Simulation summary

At the r2SCAN+rVV10 level, a 2-atom Mn cluster on bare TiN(111), ending in Ti (lowest form found, unreacted with the surface) (remark: this method missed its lab check; the slab's magnetism may be an artefact) shows a binding energy per atom against isolated adatoms (positive if bound) of -0.03 eV, an energy to detach one atom as an isolated adatom of -0.06 eV and a binding energy per atom against free atoms (positive if bound) of 3.02 eV.